Simulation summary

[r²SCAN] Ti3Sn7O20 (No. 65), at a temperature of 300 K: lattice thermal conductivity = 16 W/(m K), isotopically pure lattice thermal conductivity = 17 W/(m K), lattice thermal conductivity in 100 nm grains = 9.3 W/(m K), lattice thermal diffusivity = 6.1 mm²/s, isochoric heat capacity = 2.66 MJ/(m³ K), heat capacity weighted anharmonic linewidth percent of frequency = 1.5
[r2SCAN+U] γ-lithium iron(III) oxide, at a temperature of 300 K: lattice thermal conductivity = 7.6 W/(m K), isotopically pure lattice thermal conductivity = 7.6 W/(m K), lattice thermal conductivity in 100 nm grains = 4.3 W/(m K), lattice thermal diffusivity = 2.1 mm²/s, isochoric heat capacity = 3.56 MJ/(m³ K), heat capacity weighted anharmonic linewidth percent of frequency = 5.7
[r²SCAN] ZrSn2O6 (No. 162), at a temperature of 300 K: lattice thermal conductivity (a) = 18 W/(m K), lattice thermal conductivity (b) = 18 W/(m K), lattice thermal conductivity (c) = 16 W/(m K)
[r²SCAN] orthorhombic LGSe, at a temperature of 300 K: lattice thermal conductivity (a) = 7.5 W/(m K), lattice thermal conductivity (b) = 7.1 W/(m K), lattice thermal conductivity (c) = 8.5 W/(m K)